DFT results

tetragonal Ba3O9Ti2Zr (space group P4mm) (5 GPa) was studied in PBEsol, where its a-axis lattice constant equals 4.021 Å, its cell parameter along the c axis equals 11.98 Å, its mass per unit volume equals 6.369 g/cm3, its mean nearest-neighbour distance equals 2.135 Å, its shortest bond length from O to its first coordination sphere equals 1.896 Å and its maximum distance from O to its first-shell neighbors equals 2.087 Å. Within revPBE, wurtzite magnesium telluride (-1% equibiaxial strain in (0001)) is found to have a hole effective mass (harmonic mean over directions) of 0.530 m0, a strain energy per atom of 0.565 meV atom⁻¹ and a half-trace of the in-plane stress tensor (compression negative) of -0.541 GPa. Within revPBE, trigonal CdTe2Zn (space group P3m1) is found to have a hole effective mass (harmonic mean over directions) of 0.197 m0. monoclinic Au2GaInO4 (space group C2/m) was studied in r²SCAN, where its average of the 2 shortest interatomic distances from the Au site equals 2.068 Å. monoclinic GeO8Si3 (space group C2) (ε_biax = +2% in the (100) plane, all other strains zero) was studied in PET-OMat-S+D3(BJ) (machine-learned potential), where its strain energy per atom equals 1.611 meV atom⁻¹ and its half-trace of the in-plane stress tensor (compression negative) equals 0.898 GPa. Within PBEsol, GeTi3O8 (space group P-4m2) (on the lattice of HfTi3O8) is found to have a mean nearest-neighbour distance of 1.953 Å and an average of the 6 shortest interatomic distances from the Ge site of 1.944 Å. Sn3SiO8 (space group Cmmm) (+3% biaxial strain in the (100) plane) was studied in MACE-MPA-0 (machine-learned potential), where its V/N equals 11.8 A^3/atom. Within PBEsol, monoclinic Ba2LaNbO6 (space group C2/m) (-1.2% equibiaxial strain in (001)) is found to have a CBM effective mass of 0.78 m0. monoclinic CaP4Pd4Zr (space group C2/m) (ε_biax = +1% in the (100) plane, all other strains zero) was studied in PW91, where its calculated energy gap equals 0.00 eV. orthorhombic lead zirconium oxide (space group Amm2) (-1.6% equibiaxial strain in (010)) was studied in LDA, where its hole effective mass (harmonic mean over directions) equals 0.506 m0, its strain energy per atom equals 5.314 meV atom⁻¹ and its half-trace of the in-plane stress tensor (compression negative) equals -3.837 GPa. IrCu5 (space group R-3m) (at 3 GPa) was studied in MACE-MPA-0 (machine-learned potential), where its V/N equals 13.3 A^3/atom. Within PET-OMAD-S (machine-learned potential), trigonal MoN2W (space group P-3m1) (uniaxial ε_[1-100] = +3%, ε_⊥ = 0) is found to have a strain energy per atom of 14.07 meV atom⁻¹ and an axial stress under uniaxial loading (tensile positive) of 14.83 GPa. hexagonal MoTe4Ti (space group P-6m2) was studied in PBE, where its mean density of states in a window of roughly ±0.2 eV centred on E_F equals 0.338 states/eV per atom. Within HSE06, a two-dimensional structure of SbScSe2Te (remark: doubtful) is found to have a valence band maximum below the vacuum level of 6.24 eV. Within RPBE, Al2PAs (space group R3m) (+1.5% uniaxial strain along [11-20], other dimensions held) is found to have a calculated direct gap E_g,dir of 2.025 eV. Within MACE-MPA-0 (machine-learned potential), hexagonal N3NbTa2 (space group P-6) is found to have a Voigt–Reuss–Hill shear modulus of 99.37 GPa, a Hill Young's modulus E_H of 273.1 GPa, an elastic stiffness coefficient c11 of 485.8 GPa, an elastic stiffness coefficient c12 of 319.6 GPa, an elastic stiffness coefficient c13 of 266.6 GPa and an elastic stiffness coefficient c33 of 581.9 GPa. monoclinic C4Nb2TaTi (space group P2/m) (+1.6% equibiaxial strain in (010)) was studied in rSCAN, where its mean density of states in a window of roughly ±0.2 eV centred on E_F equals 0.333 states/eV per atom. alpha-Ga2O3 (space group R-3c) (-3% biaxial strain in the (0001) plane) was studied in LDA, where its hole effective mass (harmonic mean over directions) equals 1.181 m0. Within MACE-MPA-0 (machine-learned potential), tetragonal Hf2O8SiZr (space group I-4m2) is found to have a V/N of 12.3 A^3/atom. Within PBEsol, rhombohedral N7Sc6Y (space group R-3m) (-0.5% equibiaxial strain in (0001)) is found to have a strain perpendicular to the (0001) plane of 0.233 %. Within optB88-vdW, calcite-type gallium borate (remark: doubtful: it includes the strain energy of another functional's geometry) is found to have a heat of formation of -2.38 eV per atom. trigonal Al2InN4Sc (space group P3m1) was studied in PBEsol, where its calculated direct gap E_g,dir equals 1.558 eV. RuN (space group P-62m) was studied in PBEsol, where its mass per unit volume equals 9.132 g/cm3, its mean nearest-neighbour distance equals 1.971 Å, its a-axis lattice constant equals 5.192 Å, its cell parameter along the c axis equals 2.689 Å and its average distance from the Ru site to its first coordination shell equals 2.085 Å. double perovskite Ba2MgO6Te was studied in LAK, where its V/N equals 13.7 A^3/atom.